Task: estimate the r2SCAN+rVV10 result for Co substituting for Fe (site 1 of 3) in Fe3PtPdNi11 in Pmm2 (1 in 6).
Answer: near-Fermi-level density of states (DOS, window half-width ≈ 0.4 eV) 0.817 states/eV per atom, spin polarization P close to the Fermi level -66.19 %, total magnetic moment per cell 35.42 μB and largest local magnetic moment (spin contribution) 3.265 μB

Q: What does optB88-vdW give for a Sn substitutional on In in tetragonal InRh₄TiMg₂ in No. 123 (1 out of 4)?
A: The near-Fermi-level density of states (DOS, window half-width ≈ 0.4 eV) is 0.264 states/eV per atom.

Q: What does HSE give for cubic Fe₁₃Si₃ in No. 221?
A: The near-Fermi-level density of states (DOS, window half-width ≈ 0.4 eV) is 0.371 states/eV per atom, the spin polarization P close to the Fermi level is -34.66 % and the largest local magnetic moment (spin contribution) is 3.046 μB.

Q: What does optB88-vdW give for neutral interstitial Zr in trigonal ZrHfC₂ in No. 164 (36 atoms per supercell)?
A: The near-Fermi-level density of states (DOS, window half-width ≈ 0.4 eV) is 0.217 states/eV per atom.

Q: What does SOGGA give for Ba2Pt6SnGe in C2/m?
A: The near-Fermi-level density of states (DOS, window half-width ≈ 0.4 eV) is 0.346 states/eV per atom.

Q: What does GGA-PBEsol give for a Co substitutional on Al in cubic AlCu₃Te₄ in No. 215 (1 out of 4)?
A: The near-Fermi-level density of states (DOS, window half-width ≈ 0.4 eV) is 0.453 states/eV per atom.

Q: What does OFR2 give for tetragonal AgTi₂ZrN in No. 123?
A: The near-Fermi-level density of states (DOS, window half-width ≈ 0.4 eV) is 0.783 states/eV per atom.

Q: What does HSE12 give for Mg substituting for Ti (site 2 of 3) in Ti5Cu3 in P4/mmm (1 in 20)?
A: The near-Fermi-level density of states (DOS, window half-width ≈ 0.4 eV) is 0.532 states/eV per atom.

Task: estimate the GGA-PBEsol result for a Bi substitutional on Sb in trigonal Au₂Ca₂PSb in No. 156 (1 out of 9) (remark: doubtful).
Answer: near-Fermi-level density of states (DOS, window half-width ≈ 0.4 eV) 0.223 states/eV per atom

Task: estimate the WC result for Zr substituting for Y (6-fold site) in Y5In3 in C2/c (1 in 20) (remark: doubtful: the average over energy may be far from the value at the Fermi level itself, and can even change the other way).
Answer: near-Fermi-level density of states (DOS, window half-width ≈ 0.4 eV) 1.028 states/eV per atom

Task: estimate the GGA-PBEsol result for a neutral Y-on-Zn antisite in YRuZn4 in F-43m (24-atom cell).
Answer: near-Fermi-level density of states (DOS, window half-width ≈ 0.4 eV) 0.378 states/eV per atom

Q: What does r²SCAN give for a Eu substitutional on La in T′-phase lanthanum cuprate (1 out of 10)?
A: The near-Fermi-level density of states (DOS, window half-width ≈ 0.4 eV) is 0.195 states/eV per atom, the spin polarization P close to the Fermi level is 37.03 %, the total magnetic moment per cell is 5.425 μB and the largest local magnetic moment (spin contribution) is 6.045 μB.

Task: estimate the MS1 result for tetragonal Ag₂La₅Sb in No. 140.
Answer: near-Fermi-level density of states (DOS, window half-width ≈ 0.4 eV) 1.194 states/eV per atom

Task: estimate the GGA-PBEsol result for Cu2PdGeSe4 in I-42m.
Answer: near-Fermi-level density of states (DOS, window half-width ≈ 0.4 eV) 0.556 states/eV per atom

Q: What does r²SCAN give for the neutral Cu vacancy (6-fold site) in monoclinic Cu₃Ni₂Y₂ in No. 12 (28 atoms per supercell)?
A: The near-Fermi-level density of states (DOS, window half-width ≈ 0.4 eV) is 0.584 states/eV per atom.

Task: estimate the LDA result for the neutral Y vacancy (next to 3 P and 2 Se) in monoclinic Y₈P₄Se₃ in No. 12 (30 atoms per supercell).
Answer: near-Fermi-level density of states (DOS, window half-width ≈ 0.4 eV) 0.408 states/eV per atom